| crystal | system | functional | remark | E(Dy at site) − E(Dy at mid-film), negative if favorable [eV per Dy] |
|---|---|---|---|---|
| substrate-free Hf0.5Zr0.5O2 film with a thickness of 6 cation layers, cut parallel to the (001) plane of the polar Pca21 crystal | c polar axis, Hf and Zr ordered in alternate planes, 1×2 lateral cell, 2 pairs of OH⁻ (positive face) and H⁺ (negative face), 2 Dy at Hf sites plus 1 O vacancy per 53 Å² cell, dopants in the surface cation layer of the positive face | PBEsol on r²SCAN+rVV10 geometries | the same calculation in r2SCAN+rVV10 missed its lab check; includes a lasting rearrangement of the host; includes the doped film's leaving its phase with the dopants in the middle; includes a move of the O vacancy to the surface with the dopants in the middle | 0.147 |